DFT results

## W(110) (clean surface), surface W atom (bonded to H and 10 W, and to Si of the adsorbate; level with the adsorbate-free surface's top heavy atom; one of 3 alike) beside intact adsorbed SiH3(NiPr2), coverage 0.88 × 10¹⁴ cm⁻²
r2SCAN+rVV10 results
remark: partly dissociated, with a bond stretched by over 18%; at best metastable, as a reacted form is lower
W-H bond distance: 1.81 Å
d_min(W–W): 2.71 Å
d_max(W–W): 3.23 Å
r(W_surf–Si_ads): 2.53 Å